At the r2SCAN+rVV10 level, dicarbonyl(methylcyclopentadienyl)(nitrosyl)molybdenum adsorbed on a full inhibitor layer of (dimethylamino)trimethylsilane (bound by SiMe3(NMe2) + H* → SiC3H9* + C2H7N; 2.7 per nm²), less one molecule per cell, on amorphous Al₂O₃ surface bearing 7.2 OH groups per nm² (cell footprint 1.11 nm²) (remark: one patch of a glass that a learned potential made; the slab has a lower form) shows a closest O···Al contact, O of the molecule to Al of the surface of 2.09 Å, a precursor Mo height above the top non-hydrogen atom of the undisturbed layer of -0.6 Å and a Q_Bader(adsorbate) of -0.03 e.